Compound  Symmetry  Theory  Result
Sc3TaO7  No. 20  DFT-r2SCAN  volume 11.7 Å³/atom
InGa2Te3  No. 12  r2SCAN+rVV10  energy of formation -0.41 eV/atom
Sn3GeO8  No. 71  DFT-HSE06  energy of formation -1.65 eV/atom
SrBiAlTiO6  R3  DFT-r2SCAN  density 6.78 g/cm³; energy above competing phases 46 meV/atom; cohesive energy 5.78 eV/atom